{"compound": "GeGa2O4", "space_group": "Ama2", "system": "-1% biaxial strain in the (010) plane", "method": "HSE06 hybrid DFT", "theoretical band-gap energy [eV]": 4.7}
{"compound": "orthorhombic ordered Al0.5In0.5P0.25As0.25Sb0.5", "space_group": "Fmm2", "system": "+1% uniaxial strain parallel to [100]", "method": "HSEsol", "theoretical band-gap energy [eV]": 1.0}
{"compound": "ZrPd2Au", "space_group": "I4/mmm", "method": "HISS", "theoretical band-gap energy [eV]": 0.0}
{"compound": "MgZnO2", "space_group": "R3m", "system": "+2% biaxial strain in the (0001) plane", "method": "HSE06@PBE", "theoretical band-gap energy [eV]": 3.4, "measured": "Mg0.5Zn0.5O (alloy): band gap 4.5 eV (film)"}
{"compound": "cubic Ti3AlN", "space_group": "Pm-3m", "method": "HSE06 hybrid DFT", "theoretical band-gap energy [eV]": 0.0}
{"compound": "tetragonal ordered In0.25Ga0.5Al0.25Sb", "space_group": "I-4", "method": "DD-RSH-CAM", "theoretical band-gap energy [eV]": 0.8}
{"compound": "hexagonal MgMoN2", "space_group": "P63/mmc", "method": "DSH", "theoretical band-gap energy [eV]": 1.3}
{"compound": "tetragonal CdGa2SnAs4", "space_group": "I-42m", "method": "LAK", "theoretical band-gap energy [eV]": 0.6}